Calculated properties

PET-OMat-S (machine-learned potential) gives BaCu3Ga4 in P4/mmm, #123 (+0.5% (001) biaxial strain) an elastic strain energy of 0.214 meV/atom and a ⟨σ∥⟩ (tension positive) of 0.351 GPa.
WC gives orthorhombic lanthanum tantalate (+3.6% (001) biaxial strain) an elastic strain energy of 24.31 meV/atom and a ⟨σ∥⟩ (tension positive) of 7.854 GPa.
PET-OMat-S (machine-learned potential) gives Mg2Pb3S4Se in Imm2, #44 (shear strain of +1.5% between the [001] and [100] directions) an elastic strain energy of -1.793 meV/atom and a shearing stress of -0.134 GPa.
MACE-MPA-0 (machine-learned potential) gives FeCoPd in P3m1 (+1% uniaxial strain along [0001]) an elastic strain energy of 1.018 meV/atom and a uniaxial tensile stress (negative in compression) of 2.476 GPa.
SevenNet-0 (machine-learned potential) gives ordered W0.75Mo0.25O3 in P4/mmm, #123 (-0.5% (001) biaxial strain) an elastic strain energy of 1.364 meV/atom and a ⟨σ∥⟩ (tension positive) of -3.080 GPa.
DFT-PBEsol gives Co3InSnS2 in R-3m, #166 (shear strain of +2.25% between the [11-20] and [0001] directions) an elastic strain energy of 1.482 meV/atom and a shearing stress of 1.376 GPa.
MACE-MPA-0 (machine-learned potential) predicts that ordered CsSn0.5Ge0.5Br3 in P4/mmm, #123 (shear strain of +1.5% between the [100] and [001] directions) has an elastic strain energy of -3.527 meV/atom and a shearing stress of 0.100 GPa.
DFT-PBEsol gives ordered PbS0.25Se0.75 in I4/mmm, #139 (+0.75% uniaxial strain parallel to [001]) an elastic strain energy of 0.614 meV/atom and a uniaxial tensile stress (negative in compression) of 0.973 GPa.
DFT-PBEsol gives Cu3AsS4 in Pmn21, #31 (+1.5% (001) biaxial strain) an elastic strain energy of 3.895 meV/atom and a ⟨σ∥⟩ (tension positive) of 2.402 GPa.
PBE+D3(BJ) gives zinc-blende BeSe in F-43m (-3.6% uniaxial strain along [111], other dimensions held) an elastic strain energy of 12.69 meV/atom and a uniaxial tensile stress (negative in compression) of -6.844 GPa.
DFT-PBE gives LuAP in R3m, #160 (biaxially strained by -3% in the (0001) plane, cell otherwise fixed) an elastic strain energy of 27.95 meV/atom and a ⟨σ∥⟩ (tension positive) of -13.34 GPa.
PET-OMAD-S (machine-learned potential) predicts that CoAuNi2Si4 in Pm (-3% biaxial strain in the (001) plane) has an elastic strain energy of 19.83 meV/atom and a ⟨σ∥⟩ (tension positive) of -8.573 GPa.
PBEsol+U predicts that cubic perovskite barium titanate (+1% (001) biaxial strain) has an elastic strain energy of 2.508 meV/atom and a ⟨σ∥⟩ (tension positive) of 3.308 GPa.
PBE+D3(BJ) predicts that ordered WS1.75Te0.25 in P3m1, #156 (+3% uniaxial strain parallel to [11-20]) has an elastic strain energy of 10.55 meV/atom and a uniaxial tensile stress (negative in compression) of 6.080 GPa.
CHGNet 0.3.0 (machine-learned potential) predicts that HfTiCSi in R3m, #160 (+1.5% (0001) biaxial strain) has an elastic strain energy of 3.857 meV/atom and a ⟨σ∥⟩ (tension positive) of 2.824 GPa.
MACE-MPA-0 (machine-learned potential) predicts that LaFeSi in P4/nmm (-1% uniaxial strain along [110]) has an elastic strain energy of 0.874 meV/atom and a uniaxial tensile stress (negative in compression) of -1.444 GPa.